Simulation summary

GGA-PBEsol gives the (11-20) surface of Ba6Pd2Zn in P-31m (15.7 Å film) a γ_surf of 0.5 J/m2.
HISS+SOC predicts that the (101) surface of AlSb in P42/mnm (11.3 Å film) has an ionization potential of 5.4 eV. In experiments on AlSb (F-43m), the ionisation energy is 5.2 eV.
GGA-PBEsol gives the (110) surface of RuFe2Al3 in P4/mmm (6.2 Å film) an average distance from each atom to its closest neighbor of 2.474 Å, a separation of the film's two opposite outermost atomic planes of 4.355 Å and a shortest interatomic contact of 2.405 Å.
LDA gives a gallium atom occupying a niobium lattice site (Ga_Nb) in 2H-NbS2 (on 1 of 8 sublattice sites) (remark: doubtful: the cells may differ in a second way, such as a distortion that only some of them made, so their differences needn't come from the stated change) a DOS within ~0.4 eV of EF of 0.646 states/eV per atom.
HSE gives a (010)-oriented KBr2 surface in C2/m (t_film = 9.8 Å) an electron affinity χ of 3.7 eV.
r²SCAN gives AgAu3Sn in Cm a DOS within ~0.4 eV of EF of 0.283 states/eV per atom, a polycrystalline shear modulus in the Voigt-Reuss-Hill approximation of 11.01 GPa, a Young's modulus E in the Hill approximation of 31.94 GPa, a mixing energy relative to Ag4Sn and Au4Sn in the I4/m structure of -35.75 meV atom⁻¹, a Poisson's ratio (Hill) of 0.450 and a polycrystalline longitudinal elastic wave velocity vl of 2.879 km/s.
GGA-PBEsol gives Cu substituting for W in D019 WIr3 in P63/mmc (1 in 6) a substitution energy E_sub of 1.6 eV.
HSE predicts that K2TlBr3 in Immm has a calculated E_gap of 4.6 eV.
HISS+SOC gives a (100)-oriented La2NiAl4Ge2 surface in I4/mmm (t_film = 8.5 Å) a calculated E_gap of 0.0 eV.
r²SCAN gives the (10-11) surface of Pt2Au3 in R-3m (9.8 Å film) a γ_surf of 1.4 J/m2.
HSE predicts that a (001)-oriented Zn2SiF8 surface in C2/m (t_film = 8.5 Å) has an electron affinity χ of 3.0 eV.
mBEEF gives a neutral vacancy on the carbon sublattice (V_C) in ZrNbAlC in P-6m2 (supercell size: 32 atoms) a DOS within ~0.4 eV of EF of 0.462 states/eV per atom.
r²SCAN gives a (11-20)-oriented CaAgF3 surface in R3c (t_film = 8.9 Å) an electron affinity χ of 3.2 eV.
r²SCAN gives W2Fe3Si in P63/mmc (remark: doubtful) a cell volume per atom of 13 Å³/atom.
r²SCAN predicts that a gallium atom occupying a silicon lattice site (Ga_Si) (site 3 of 3) in Y2Ir3Si5 in C2/c (on 1 of 20 sublattice sites) has a lattice parameter a of 12.85 Å, a lattice parameter b of 9.954 Å, a cell length c of 5.812 Å, an avg. dopant–NN distance (5 neighbors) of 2.534 Å and a relative variation of the volume per atom of 0.419 %.
HSE gives the (10-10) surface of Mg3RhAl3Si2 in P-62m (11.6 Å film) a DOS within ~0.2 eV of EF of 0.273 states/eV per atom.